First-principles data

* tetragonal Ti$_{5}$CuAl$_{4}$ in P4/mmm: HSE06 (remark: doubtful: it includes the strain energy of another functional's geometry) heat of formation -0.4 eV/atom
* orthorhombic TiTa$_{2}$Ge$_{6}$ in C222: r²SCAN heat of formation -0.3 eV/atom
* tetragonal HfZr$_{2}$TiSi$_{4}$O$_{16}$ in P$\bar{4}$m2: HSE06 heat of formation -3.2 eV/atom
* tetragonal Y$_{6}$Cu$_{2}$ZnAg$_{3}$ in I4mm: r2SCAN+D3(BJ) heat of formation -0.3 eV/atom
* CaCu4SbAs in Cmmm: r²SCAN heat of formation -0.3 eV/atom
* tetragonal SrAg$_{2}$Zn$_{2}$ in P4/nmm: r²SCAN heat of formation -0.2 eV/atom
* orthorhombic CaLaY$_{2}$C$_{8}$ in Imma: r²SCAN heat of formation -0.4 eV/atom
* monoclinic VSn$_{2}$O$_{6}$ in C2/m: r²SCAN heat of formation -2.0 eV/atom
* monoclinic Na$_{6}$CdGe$_{2}$ in C2/m: PBEsol heat of formation -0.1 eV/atom
* tetragonal Y$_{3}$Rh$_{2}$In in P4/mmm: rev-vdW-DF2 (remark: doubtful: it includes the strain energy of another functional's geometry) heat of formation -0.7 eV/atom
* monoclinic W$_{3}$Se$_{5}$Te in Cm: PET-OMat-S+D3(BJ) (machine-learned potential) heat of formation -0.5 eV/atom
* tetragonal Mg$_{7}$ScRh$_{2}$Ag$_{6}$ in I4mm: HSE06 heat of formation -0.4 eV/atom
* monoclinic Sc$_{2}$AlInSe$_{6}$ in Cm: r2SCAN+D3(BJ) heat of formation -1.3 eV/atom
* WRuO4 in Cmmm: r²SCAN heat of formation -1.7 eV/atom
* orthorhombic YbPd$_{3}$Pt$_{2}$ in Cmmm: PBEsol (remark: doubtful: two programs disagree under PBEsol) heat of formation -0.5 eV/atom
* tetragonal Y$_{4}$AgAl$_{3}$ in P4/mmm: HSE06 (remark: doubtful: it includes the strain energy of another functional's geometry) heat of formation -0.5 eV/atom
* TaNb3W4 in Pmmm: vdW-DF-cx (remark: doubtful: it includes the strain energy of another functional's geometry) heat of formation -0.1 eV/atom
* TaW2Mo in F-43m: PBEsol heat of formation -0.1 eV/atom
* RhAu2Zn3 in P4/mmm: PET-OMat-S (machine-learned potential) heat of formation -0.3 eV/atom
* rhombohedral Cd$_{4}$ZnS$_{4}$Se in R3m: PET-MAD-S 1.6 (machine-learned potential) heat of formation -0.8 eV/atom
* tetragonal Hf$_{2}$MoSi$_{2}$ in P4/mbm: OFR2 heat of formation -0.8 eV/atom
* Fr4K2I5Cl in P-3m1: PET-MAD-S 1.6 (machine-learned potential) heat of formation -1.9 eV/atom
* cubic IrRhZnIn in P$\bar{4}$3m: MACE-MPA-0 (machine-learned potential) heat of formation -0.3 eV/atom
* TiV3Mo4Pd4 in I4mm: r2SCAN-L heat of formation -0.2 eV/atom